With r2SCAN+D3(BJ), we obtain for I substituting for S (site 3 of 6) in HfTaSnS6 (P3m1) (1 in 24) a cell parameter a of 3.570 Å, a c-axis length of 18.10 Å, a ⟨dNN⟩ (dopant site, 3-fold coordination) of 2.976 Å and a volumetric strain based on volume per atom of 3.127 %.

Calculations on Pt2Co2LaSi (Cmmm) with MACE-MPA-0 (machine-learned potential) yield an average volume per atom of 16.3 Å³ per atom.

With TM, we obtain for a PdIr2Fe(11-20) slab (R-3m) (8.1 Å thin film) a work function of 4.71 eV.

Calculations on a neutral Bi antisite on the Ni site (12-fold site) in BiGaNi5 (P4/mmm) (pure-element reservoirs, 28-atom supercell) with PET-OMat-S (machine-learned potential) yield a defect formation energy of 2.97 eV.

With HSE06, we obtain for Sc4O5 (I4/m) an electronic DOS in a window of about ±0.4 eV centered on the Fermi energy of 0.248 states/eV per atom.

With HSE06, we obtain for Sn2Al3CoSc3 (P-62m) a calculated E_gap of 0.00 eV.

Calculations on a Rh dopant on a Ta site in 2H-tantalum disulfide (sublattice concentration 1/8) with r2SCAN+D3(BJ) (remark: doubtful: the cells may differ in a second way, such as a distortion that only some of them made, so their differences needn't come from the stated change) yield an electronic DOS in a window of about ±0.4 eV centered on the Fermi energy of 0.366 states/eV per atom.

Calculations on a slab model of the (110) surface of Ni2Sc3Mg2 (roughly 11 angstroms thick, using the ordered phase's crystallographic axes, outermost magnesium atoms replaced by cadmium) with HSEsol yield a calculated E_gap of 0.00 eV.

Calculations on a S dopant on an O site (site 3 of 3) in huntite-type Fe3LaB4O12 (8.33% S-doped) with PBEsol+U (remark: not the ground state) yield a net spin magnetization integrated over the cell of 15 μ_B and a maximum spin magnetic moment on a single atom of 4.313 μ_B.

Calculations on a sheet of Zr4SnSe10 (C2/m) (2 layers) with HSE12s yield an ionization potential (IP) of 6.36 eV.

Calculations on an isolated sheet of arsenic trioxide (C2) (N = 3 layers) with r2SCAN+D3(BJ) yield a calculated E_gap of 3.92 eV. In the lab, bulk As2O3 (phase not stated) shows a band gap of 4.0 eV.

With MACE-MPA-0 (machine-learned potential), we obtain for CuAgTeO (P4/nmm) an average volume per atom of 20.0 Å³ per atom.